InAl3GaBP6 [Cm]; HSE06; average distance d_avg from Ga to the 4 nearest atoms 2.337 angstrom; average distance d_avg from Al to the 4 nearest atoms 2.374 angstrom
Cs2MgCrH6 [P-3m1]; SevenNet-l3i5 (machine-learned potential); elastic tensor component C44 6.58 GPa; VRH Poisson's ratio 0.228; longitudinal wave velocity of the polycrystalline aggregate 2.811 km s⁻¹; transverse sound velocity v_t of the polycrystalline aggregate 1.669 km s⁻¹; Θ_D (elastic) 210.2 K
Sr3Cu2O7 [I4/mmm], barium atom occupying a strontium lattice site (9-fold site), 1 of 12 replaced; r2SCAN+D3(BJ)-ATM+SOC; DOS within ~0.4 eV of E_F 0.490 states/eV per atom
NaCaCoH6 [F-43m], neutral missing calcium atom, 36-atom cell, μ_i = μ_i(pure element); r2SCAN+rVV10 (remark: doubtful: it includes the strain energy of another functional's geometry); ΔE_f 7.63 eV